We ran a mean-field microkinetic model on rev-vdW-DF2 (worse than guessing on published processes) on thermally activated atomic layer deposition of Ru on the (0001) face of ruthenium from bis(ethylcyclopentadienyl)ruthenium(II), followed by O2 and then H2 (doses: 10 Pa for 2 s then 100 Pa for 10 s then 100 Pa for 10 s, with 5 s purges) (remark: this model missed its lab check; the model has no sink for the precursor's carbon, so any that stays limits growth; self-limited growth) and found that its net Ru growth per cycle (200 °C) is 1.2 atoms/nm², its net Ru growth per cycle (300 °C) is 1.3 atoms/nm² and its net Ru growth per cycle (400 °C) is 1.3 atoms/nm².